Within HSE06 on r2SCAN geometries, an O atom (bonded to 3 Ga; to 2 Ga and 1 Zn without the defect; 1.88 Å from the defect) at an O vacancy (charge 0; the missing O was bonded to 2 Ga and 1 Zn; nearest metals Ga at 1.1 Å, Zn at 2.1 Å, Ga at 2.8 Å, Ga at 3.0 Å and Ga at 3.2 Å) in amorphous InGaZnO4 (remark: such values missed their lab check; a learned potential made the glass; the sign means little, as η is near 1) is found to have a ¹⁷O quadrupole coupling C_Q (eQV_zz/h) of 5.41 MHz.